We ran r²SCAN on (001) cleavage through a layer of substitutional Mn on Mo sites in tetragonal MoSi2 (space group I4/mmm) (C11b structure, 2.44 Mn per nm² or 1 per 4 primitive cells of the plane, neutral cell, cut between atomic planes 1.33 Å apart, with Si outermost on both sides) and found that its largest atomic magnetic moment (at a rigid opening of 0.25 Å) is 1.35 μB, its largest atomic magnetic moment (at a rigid opening of 0.45 Å) is 1.51 μB, its largest atomic magnetic moment (at a rigid opening of 0.55 Å) is 1.61 μB, its largest atomic magnetic moment (at a rigid opening of 0.65 Å) is 1.70 μB, its largest atomic magnetic moment (at a rigid opening of 0.9 Å) is 1.86 μB and its largest atomic magnetic moment (at a rigid opening of 1.4 Å) is 2.52 μB. We ran PBEsol on rescaled r²SCAN geometries on a free-standing 1.02 nm diameter [10-10] nanowire of Ti (space group P63/mmc) (24 atoms per repeat) and found that its largest atomic magnetic moment is 0.67 μB, its lowest atomic magnetic moment (negative if opposed to the largest) is -0.67 μB and its net sum of the atomic magnetic moments (per 24-atom cell) is 0.00 μB.